{"formula": "La12AlGe5", "sg": "Immm", "xc": "DFT (r2SCAN)", "La 5d partial density of states at the Fermi level per eV per La atom": 0.85, "La 4f partial density of states at the Fermi level per eV per La atom": 0.076, "Al 3p partial density of states at the Fermi level per eV per Al atom": 0.19, "Ge 4s partial density of states at the Fermi level per eV per Ge atom": 0.011, "Ge 4p partial density of states at the Fermi level per eV per Ge atom": 0.16}
{"formula": "Sr3Pd2P4", "sg": "C2/m", "xc": "DFT (r2SCAN)", "absorption cross section per particle volume (C_abs/V) for a small sphere immersed in water, 400 to 700 nm [μm²/μm³]": 13, "absorption cross section per particle volume (C_abs/V) for a small sphere immersed in water, 700 to 1350 nm [μm²/μm³]": 6.9}
{"formula": "LiPbPaS4", "sg": "Imma", "xc": "r2SCAN+rVV10 shifted to the HSE06 gap", "refractive index extrapolated to infinite wavelength": 2.47, "high-frequency dielectric constant ε∞": 6.10, "n at 589 nm": 2.67, "Δn(λ → ∞)": 0.197, "double refraction for 589 nm light": 0.245, "optical absorption edge at 1 μm⁻¹ (direct transitions only) [eV]": 2.48}
{"formula": "SrSc(PO4)2", "sg": "C2/m", "xc": "hybrid DFT (HSE06)", "calculated band gap Eg [eV]": 0.00}